First-principles data

OFR2 run on GaMnIr2 in P4/mmm, spins up-up-down finished: density of states within about 0.4 eV of the Fermi energy = 0.455 states/eV per atom, spin polarization near the Fermi level = 26.42 %, maximum spin magnetic moment on a single atom = 3.552 μ_B, energy difference ΔE with respect to the FM-initialised solution = 21.45 meV per Mn atom